Computed values

Ag2HfF6 in C2/c
functional: r²SCAN
E_f: -2.81 eV per atom

Tl2MgRh3F12 in R-3m
functional: r²SCAN
total DOS at the Fermi energy calculated with SOC: 0.23 per eV per atom

CaIr2Ga2 in P4/nmm
functional: r²SCAN
resistivity–mean free path product along the worst axis: 47.0 ×10⁻¹⁶ Ω m²

Na3Sr2YbBi3 in Amm2
functional: r²SCAN+rVV10
plasma energy: 0.44 eV
rms electron group velocity at EF: 2.14 ×10⁵ m/s
min. plasma freq.: 0.34 eV
highest plasma frequency ωp in any direction: 0.60 eV
best-axis ρλ: 639 ×10⁻¹⁶ Ω m²

Tl2AgGeCl5 in Cmc21
functional: r²SCAN+rVV10
mean atomic volume: 27.0 Å3/atom

Cs2PuI4Br2 in C2/m
functional: r²SCAN+U
average partial charge on cesium by Bader partitioning: 0.86 e
average partial charge on plutonium by Bader partitioning: 1.95 e
average partial charge on iodine by Bader partitioning: -0.59 e
average partial charge on bromine by Bader partitioning: -0.64 e

Ca4BiPO in I4mm
functional: r²SCAN
Bi 6s PDOS per atom integrated over occupied states: 1.8
occupied Bi 6s band centre relative to the VBM: -9.96 eV
Bi 6p PDOS per atom integrated over occupied states: 5.0
occupied Bi 6p band centre relative to the VBM: -1.36 eV
P 3p PDOS per atom integrated over occupied states: 5.0
occupied P 3p band centre relative to the VBM: -1.50 eV

FeRu6Ga5 in Cmmm, 99Ru Mössbauer spectrum
functional: r²SCAN
mean isomer shift δ with respect to metallic ruthenium: -0.52 mm/s

Li2CaUTe4 in P2/m
functional: r²SCAN+rVV10
plasma energy: 1.26 eV
rms electron group velocity at EF: 2.87 ×10⁵ m/s
interconnect figure of merit ρλ: 104 ×10⁻¹⁶ Ω m²
min. plasma freq.: 0.08 eV
highest plasma frequency ωp in any direction: 2.03 eV
best-axis ρλ: 47.0 ×10⁻¹⁶ Ω m²

Y2MgMnO6 in C2/m
functional: r²SCAN+U
hole effective mass along b: 0.88 m₀
hole effective mass mh* at 7° to the [10−1] axis: 2.8 m₀
mh at 27° to the (001) plane normal: 10 m₀

BaAgPuSe3 in Cmcm
functional: r²SCAN+rVV10
Pu magnetic moment: 4.84 μ_B

NbIrCuIn in F-43m
functional: r²SCAN
E_f: -0.27 eV per atom